Simulation summary

- Ta2Se3S3 (space group Pm): OFR2 density of states within about 0.4 eV of the Fermi energy 0.190 states/eV per atom
- Ti3TaCoAl5 (space group P4mm, no. 99), neutral missing Ta atom, 40-site supercell: GGA-PBEsol average outward displacement of the defect's nearest neighbors -0.046 Å, maximum host-atom displacement 0.132 Å
- Rb3AuSn4 (space group Pmmn, no. 59): HSE06 lattice parameter a 7.296 Å, unit cell dimension b 13.34 Å, c-axis length 6.642 Å, crystallographic density D_x 4.768 g/cm^3, average nearest-neighbor distance 3.119 Å, shortest interatomic distance 2.813 Å
- Sr2Au2Al (space group Fdd2, no. 43), neutral antisite Al on the Au sublattice, 30-site supercell: r²SCAN density of states within about 0.4 eV of the Fermi energy 0.539 states/eV per atom
- La2Zn2AsSbO2 (space group P4mm, no. 99): HSE06 calculated maximum gap around the Fermi energy 0.878 eV, calculated E_gap (HOMO-LUMO) 0.878 eV
- Pt2Si3 (space group P6_3/mmc, no. 194): OFR2 density of states within about 0.4 eV of the Fermi energy 0.263 states/eV per atom
- D022 NbAl3 (space group I4/mmm), Sc substituting for Nb, 11.1% Sc: rev-vdW-DF2 density of states within about 0.4 eV of the Fermi energy 0.230 states/eV per atom
- ScCoH3 (100) (space group Cmcm, no. 63), slab thickness = 5.2 Å: r²SCAN (remark: doubtful) surface formation energy 1.63 J/m^2
- Fe2Pd3Au (110) (space group P4/mmm, no. 123), slab thickness = 7.7 Å: TASK work function 4.31 eV
- NiCuAl2 (11-20) (space group R3m, no. 160), slab thickness = 5.5 Å: HSE06 (remark: doubtful) density of states within about 0.2 eV of the Fermi energy 0.314 states/eV per atom
- ZrTaC2 (100) (space group P4/nmm, no. 129), slab thickness = 6.4 Å: MS1 work function 3.48 eV
- Sc4BBi2 (001) (space group I4/mmm, no. 139), slab thickness = 22.4 Å: r²SCAN work function 2.93 eV
- SbTeBr (space group P3m1): r2SCAN+D3(BJ) lattice parameter a 4.183 Å, c-axis length 6.573 Å, crystallographic density D_x 5.490 g/cm^3, average nearest-neighbor distance 2.987 Å, average interlayer spacing 6.573 Å
- ScNiSi3 (100) (space group Cmmm, no. 65), slab thickness = 5.7 Å: HSE06 calculated E_gap 0.00 eV
- Ba4TiCoO8 (space group Cmmm): GGA-PBEsol spin polarisation near the Fermi level -64.81 %, maximum local spin moment 0.660 Bohr magnetons
- Mn4GaC2As (space group P-6m2), (11-20) surface, 4.4 Å film: HSE06 net magnetic moment μ 1.50 μB/atom
- lithium metatitanate (Li2TiO3) (space group C2/c, no. 15): SevenNet-l3i5 (machine-learned potential) enthalpy of formation -2.63 eV per atom [experimental value: Li2TiO3 (A): formation enthalpy -1670.7 kJ/mol (298 K)]
- NaCuZrTe3 (001) (space group Pnma, no. 62), slab thickness = 16.3 Å: HISS electron affinity 4.16 eV
- Hf4Mn (space group I4/m), neutral Hf vacancy, 25-atom cell, Hf-rich: MS0 (remark: doubtful: it includes the strain energy of another functional's geometry) ΔE_f 2.77 eV
- CSi7 (100) (space group C2/m, no. 12), slab thickness = 11.2 Å: MS-B86bl density of states within about 0.2 eV of the Fermi energy 0.331 states/eV per atom
- Zr2MoB6 (10-10) (space group P6/mmm, no. 191), slab thickness = 9.3 Å: r²SCAN work function 4.12 eV
- CaAl2Se4 (100) (space group I422, no. 97), slab thickness = 3.7 Å: HISS ionisation energy 6.89 eV
- InSiTe3 (space group P-31m): mTASK calculated maximum gap around the Fermi energy 0.955 eV, calculated E_gap (HOMO-LUMO) 0.955 eV
- Ti3ZnC2 MAX phase: GGA-PBEsol density of states within about 0.4 eV of the Fermi energy 0.516 states/eV per atom